Simulation summary

GGA-PBEsol run on Si3Ge (space group Cc) finished: shortest distance between non-H atoms = 2.337 Å